Calculated properties

## gas-phase dissociative electron attachment e⁻ + Cr(acac) → Cr⁻ + acac, acac: acetylacetonato
CCSD(T)//ωB97X-D3(BJ) results
remark: not checked against measurements
thermochemical threshold energy at 0 K: 3.01 eV

## (10-10)-oriented GaN functionalized with a single NH$_2$ at every surface Ga site and a single H at every surface N site, reaction N-H* + GaCl3 → N-GaCl2* + HCl (first ligand exchange), lateral cell size 0.99 nm²
r²SCAN+rVV10 results
zero-point correction to the activation barrier (from the adsorbed state): 0.00 eV
zero-point correction to the transition-state energy (relative to the separated reactants): 0.02 eV
zero-point correction to the adsorption energy before reaction: 0.02 eV
zero-point correction to the reaction energy (from the separated reactants to the separated products): -0.12 eV

## the transition state of the gas-phase ligand exchange GaH2F + SiH4 → GaH3 + SiH3F, singlet path
ωB97X-D3(BJ) results
Ga-F distance (breaking bond): 1.97 Å
Ga-F Mayer bond order (breaking bond): 0.43
Si-H distance (breaking bond): 1.72 Å
Si-H Mayer bond order (breaking bond): 0.48
Ga-H distance (forming bond): 1.70 Å
Ga-H Mayer bond order (forming bond): 0.47

## Zn_Al defect near the interface between amorphous Al$_2$O$_3$ and the amorphous InGaZnO$_4$ beneath it, at a depth of 1.3 Å in amorphous Al$_2$O$_3$ from interface 2, 4-fold coordinated by O
HSE results
remark: one site in one model
net spin moment (charge state -1): 0.00 μB
length of the Zn atom's shortest bond, to O (charge state -1): 1.876 Å
intrinsic atomic orbital (IAO) charge of the Zn atom (charge state -1): 1.54 e

## amorphous InGaZnO$_4$ with a surface OH density of 6.9 nm⁻², band of the Zn-C stretch of CH2 bonded to C and Zn (mixed with the Ga-O stretch of O bonded to Ga, In and Zn; one mode per cell) at the reacting site before the step O-H* + O-ZnEt* → (O)2Zn* + C2H6 (earlier: ZnEt2 binds at O-H and loses Et as C2H6), A$_{cell}$ = 1.2 nm²
r²SCAN+rVV10 results
remark: such values missed their lab check in r2SCAN+rVV10; one small patch, and a learned potential made the glass
harmonic wavenumber: 547 cm-1

## product complex for the gas-phase abstraction reaction Ti(CH$_3$)Cl$_3$ + NH$_2$ → Ti(CH$_2$)Cl$_3$ + NH$_3$, spin doublet
ωB97X-D3(BJ) results
entropy at 298 K and 1 bar relative to the separated reactants: -136.2 J/(mol K)
Ti-N distance (additional bond between the two reactants): 2.27 Å
Ti-N Mayer bond order (additional bond between the two reactants): 0.41
total Hirshfeld charge on the first reactant's atoms: -0.11 e
net spin population on the first reactant's atoms: 0.99

## copper (space group Fm-3m), random distribution of In on the Cu sublattice, c = 25.0/100 per lattice site
GGA-PBEsol results
remark: the lattice partly rebuilt itself on relaxing; a cell changed shape, which a film might not allow
density: 8.94 g/cm³
volume change from the perfect crystal with as many sites (uncertain by 0.5 points or more): 25.9 %

## reactant complex of the gas-phase protolysis Pt(CH3)2(cod) + (CH3)2NNH2 → Pt(CH3N(CH3)NH)(CH3)(cod) + CH4, singlet; cod: 1,5-cyclooctadiene
ωB97X-D3(BJ) results
entropy at 298 K and 1 bar relative to the separated reactants: -166.6 J/(mol K)
total Hirshfeld charge on the first reactant's atoms: 0.01 e

## rhodium aluminide (space group Pm-3m), Zn$_{\mathrm{Al}}$
RPBE on r²SCAN geometries results
remark: not checked against measurements
solution energy (against bulk Zn and bulk Al): 0.83 eV

## OH/H-terminated Ge(100)-(2×1), one OH and one H per dimer with the OH all on one side of the row, with 0.8 OH per nm² replaced by Cl, reaction OH(surface) + 1/2 Cl2(g) → Cl(surface) + 1/2 O2(g) + 1/2 H2(g), A = 1.28 nm² per surface cell
r²SCAN+rVV10 results
remark: this method missed its lab check on metals
mean reaction energy (from zero up to this coverage): 0.91 eV

## low quartz (silicon(IV) oxide), Ge$_{\mathrm{Si}}$-O$_{\mathrm{i}}$, global-minimum configuration found for each charge state
r²SCAN results
remark: the supercell may bias an open shell's anisotropy; not checked against measurements
slope of the formation energy with tensile biaxial strain in the (001) plane (charge -1, Fermi level at the valence band top): -51 meV/%
slope of the formation energy with tensile strain under uniaxial stress along [100] (charge -1, Fermi level at the valence band top, minimum over orientations): -30 meV/%
slope of the formation energy with tensile strain under uniaxial stress along [100] (charge -1, Fermi level at the valence band top, maximum over orientations): -4 meV/%

## bulk solid PdCl$_2$ (space group Pnnm), etch reaction PdCl2(s) + HNMe2(g) → PdCl(NMe2)(g) + HCl(g)
rev-vdW-DF2//r²SCAN+rVV10 results
remark: only r2SCAN+rVV10 has a lab check's verdict; another spin state is close in energy
overall reaction energy per atom removed: 2.82 eV

## bare r-TiO$_2$(110) (rutile phase), In atom (in C2H6In; bonded to 2 C, and to 2 O of the surface) of the adsorbed product of the step InMe3 → InMe2* + Me*, coverage = 0.87/nm2
r²SCAN ΔSCF on r²SCAN+rVV10 geometries results
remark: its lab check passed, but had no case like this; its calibration, in a metal, may not carry over; the product may have lower forms
core-level In 3d5/2 binding energy (from the vacuum level of the adsorbate-free surface, calibrated to one measured line): 450.59 eV

## alpha-quartz germanium(IV) oxide (space group P3$_1$21), F$_{\mathrm{O}}$-Y$_{\mathrm{Ge}}$, global-minimum configuration found for each charge state
r²SCAN results
remark: not checked against measurements
relaxation volume (charge -2, Fermi level at the valence band top): 22.4 Å³
relaxation volume (charge -2, Fermi level at the conduction band bottom): 9.1 Å³
slope of the formation energy with tensile biaxial strain in the (001) plane (charge -2, Fermi level at the valence band top): -110 meV/%
slope of the formation energy with tensile strain under uniaxial stress along [100] (charge -2, Fermi level at the valence band top, minimum over orientations): -65 meV/%
slope of the formation energy with tensile strain under uniaxial stress along [100] (charge -2, Fermi level at the valence band top, maximum over orientations): -6 meV/%

## 4H-SiC (space group P63mc), Ru on Si's site, 4H polytype, charge -1, spin 1/2, on the hexagonal site of Si, about Cs symmetry, nucleus: Si with 4 C at 1.86 to 1.90 Å, 3.09 Å from the atom with the most spin
r²SCAN on HSE06 geometries results
net spin on the atom (in its Voronoi cell): 0.034 electrons

## amorphous ternary oxide containing gallium and zinc in a mole ratio of 1 to 1, Zn atom (bonded to 4 O; 2.44 Å from the defect) at interstitial H (charge +1; as a hydroxyl; nearest metals Zn at 2.4 Å, Zn at 2.4 Å, Zn at 2.4 Å, Zn at 2.7 Å and Ga at 2.7 Å)
r²SCAN results
remark: not checked against measurements; a learned potential made the glass; without the cell's charged background, about 0.2 eV higher per unit of positive charge; with the core hole its sign may differ
initial-state Zn 1s binding-energy shift (relative to its element's mean in the defect-free film): -0.04 eV
initial-state Zn 1s binding-energy shift (relative to the same atom without the defect): 0.07 eV

## PtAl (space group P213), O at a vacancy of Pt near Pt on Al's site
PBEsol + defect scattering theory results
remark: not checked against measurements; only the initial slope, as a whole at.% may add far less
residual resistivity in the dilute limit: 205 μΩ cm per at.%

## corundum (aluminum(III) oxide), Cl$_{\mathrm{O}}$-Ga$_{\mathrm{Al}}$, charge +1, atom: Al with 5 O at 1.77 to 2.04 Å and 1 Cl at 2.25 Å, 2.3 Å from the defect
r²SCAN ΔSCF results
remark: such values missed their lab check, which had only other elements
core-level Al 2p binding-energy shift (relative to the perfect crystal): 0.59 eV
initial-state part of the Al 2p shift (relative to the perfect crystal): 0.67 eV
final-state (screening) part of the Al 2p shift (relative to the perfect crystal): -0.08 eV

## (-111)-oriented monoclinic HfO$_2$ after surface hydroxylation (2.3 × 10¹⁴ terminal and 2.3 × 10¹⁴ bridging OH groups/cm²), C atom (in C8H13HfO; bonded to 3 H and C) of the adsorbed product of the step O-H* + Hf(MeCp)2Me(OMe) → O-Hf(MeCp)Me(OMe)* + MeCpH, coverage = 0.76/nm2
PBEsol ΔSCF on r²SCAN+rVV10 geometries results
remark: not checked against measurements; the product may have lower forms
core-level C 1s binding-energy shift (relative to C bonded to 3 H and C in gaseous Hf(MeCp)2Me(OMe)): -0.39 eV

## CaMgSi$_2$O$_6$ glass, reaction Mg-O + NH3 → Mg-NH2 + H-O of one molecule with one Mg-O bond, at one 2.1 Å bond picked for a low transition state, with the attacked Mg bonded to 5 O, and the leaving O to 1 Si, 2 Mg and 1 Ca at angles of 94°, 96° and 163° to the bond, in the product
r²SCAN+rVV10 results
remark: a learned potential made the glass; other bonds change too
distance from the attacked Mg to the leaving O: 2.71 Å
distance from the attacked Mg to the molecule's N: 2.07 Å
distance from the molecule's N to the transferred H: 2.45 Å
distance from the leaving O to the transferred H: 1.07 Å

## reaction Ti(N(CH3)2)3(Cp)* → Ti(N(CH3)2)2(Cp)* + N(CH3)2* on Si-terminated C54-TiSi2(111) precovered with 2.8 (Cp) per nm², lateral cell area: 1.82 nm²
harmonic transition-state theory on RPBE//rev-vdW-DF2 results
remark: may be too fast, as any rise to the separated fragments isn't counted; the reactant is unbound in this method, so this means little
log10 of the forward rate constant in s⁻¹ (200 °C): -11.7
log10 of the forward rate constant in s⁻¹ (300 °C): -7.6
log10 of the forward rate constant in s⁻¹ (400 °C): -4.8

## hydroxylated monoclinic ZrO2(001), with 7.5 bridging OH per nm², after replacing 7.5 OH per nm² by Br, 1.07 nm² cell
RPBE//r²SCAN+rVV10 results
shift of the vacuum level from the unmodified surface (against the potential deep in the slab): 0.98 eV

## amorphous ternary oxide containing indium and zinc in a mole ratio of 1 to 1, O atom (bonded to 1 In and 3 Zn; 3.65 Å from the defect) at interstitial H (charge -1; as H on metal; nearest metals Zn at 1.7 Å, Zn at 1.7 Å, Zn at 2.1 Å, In at 3.4 Å and Zn at 3.5 Å)
r²SCAN results
remark: not checked against measurements; a learned potential made the glass; usually not the lowest form at this charge; includes a lasting rearrangement of the glass; without the cell's charged background, about 0.2 eV higher per unit of positive charge; with the core hole its sign may differ
initial-state O 1s binding-energy shift (relative to its element's mean in the defect-free film): -0.58 eV
initial-state O 1s binding-energy shift (relative to the same atom without the defect): -0.49 eV

## perovskite BaZrO3 with 1 Al for Zr and 1 Ta for Zr in 8 formula units, lowest arrangement found, stress-free, space group Pm-3m, pseudocubic axes a ≤ b ≤ c, single domain at 0 K and fixed strain
GGA-PBEsol results
remark: not checked against measurements; its symmetry isn't settled
permittivity between fields of ±1 MV/cm (along c): 61.7
polarization induced by 1 MV/cm (along c): 5.38 μC/cm²
energy density stored at 1 MV/cm (along c): 2.63 J/cm³

## SiH$_3$N(CH$_3$)$_2$ on Ni-terminated δ-Ni$_2$Si(100) (b < a < c setting) with 13.4 Si nm⁻² preadsorbed, lateral cell area: 1.05 nm²
RPBE//rev-vdW-DF2 results
remark: the same calculation in rev-vdW-DF2 missed its lab check on clean surfaces; the surface itself rearranges; an adsorbed state may be short-lived; it may split as it lands; the clean surface was searched harder than the layer; it binds differently on the clean surface
change in adsorption energy from the clean surface (positive if weaker): 1.27 eV

## zinc-blende SiGe, Re$_{\mathrm{Si}}$, an ordered alloy, charge +1, spin 1, about Td symmetry, nucleus: Ge with 3 Si at 2.41 Å and 1 Re at 2.46 Å, 2.46 Å from the atom with the most spin, mean of 4 alike
HSE results
remark: a mean over unlike nuclei or directions; the isotropic part lacks core polarization
principal ⁷³Ge hyperfine value (smallest in size): 11.4 MHz
principal ⁷³Ge hyperfine value (middle in size): 11.4 MHz
principal ⁷³Ge hyperfine value (largest in size): 14.9 MHz

## bixbyite diindium trioxide (space group Ia-3), Mo$_{\mathrm{In}}$-F$_{\mathrm{i}}$, charge +1, spin 1/2, on the In site with 6 O at a mean 2.19 Å, about C1 symmetry, nucleus: In with 6 O at 2.11 to 2.27 Å, 3.39 Å from the atom with the most spin
PBEsol on HSE06 geometries results
quadrupole coupling eQVzz/h of ¹¹⁵In: 118 MHz
net spin on the atom (in its Voronoi cell): 0.006 electrons

## F on N's site with added H near the interface of Si3N4 on the polar faces of GaN, depth 3.2 Å in the GaN, Ga-polar (0001) face against Si$_3$N$_4$, interface 1
r²SCAN results
remark: one site in one model; not checked against measurements
binding energy (positive if bound) relative to a free H atom (charge +1 before and after): 2.70 eV
binding energy (positive if bound) relative to a free H atom (Fermi level at mid-gap of GaN): 1.82 eV
binding energy (positive if bound) relative to a free H atom (Fermi level at the CBM of GaN): 2.17 eV

## elemental ruthenium (space group P6$_3$/mmc), random distribution of Nb on the Ru sublattice, c = 6.2/100 per lattice site
r²SCAN on PBEsol geometries results
rough share of the projected density of states at the Fermi level (on Ru): 95 %
rough share of the projected density of states at the Fermi level (on Nb): 5 %

## (0001) surface of hexagonal La$_2$O$_3$, initially bare, after adsorbing 7.5 HBr per square nanometre, A = 1.20 nm² per surface cell
r²SCAN+rVV10 results
remark: a rebuilt layer, which a real surface needn't reach
mean Bader charge before the modification (lifted surface O bonded to 1 H of the added atoms): -1.38 e
mean Bader charge after the modification (lifted surface O bonded to 1 H of the added atoms): -1.33 e
mean length of the intact back bonds to La before the modification (lifted surface O bonded to 1 H of the added atoms): 2.347 Å
mean length of the intact back bonds to La after the modification (lifted surface O bonded to 1 H of the added atoms): 2.511 Å

## amorphous In-Zn oxide (In:Zn = 1:2), O atom (bonded to 2 In and 2 Zn; 3.35 Å from the defect) at an O vacancy with one H 2.6 Å away (charge -1; as H on metal; the missing O was bonded to 2 In and 1 Zn; the metals nearest to the vacant site are Zn at 1.7 Å, In at 1.7 Å, In at 1.9 Å, In at 3.2 Å and Zn at 3.7 Å)
r²SCAN results
remark: such values missed their lab check; a learned potential made the glass; metals trap two of the electrons, and in HSE06 such forms are almost never as stable as charge +1
quadrupole coupling C_Q of ¹⁷O: 1.64 MHz
field-gradient asymmetry η: 0.72

## protonolysis reaction NbI$_5$(g) + H$_2$O$_2$(g) → Nb(OOH)I$_4$(g) + HI(g)
ωB97X-D3(BJ) results
reaction entropy at 298 K and 1 bar: -16.4 J/(mol K)
zero-point contribution to the reaction enthalpy: -8.7 kJ/mol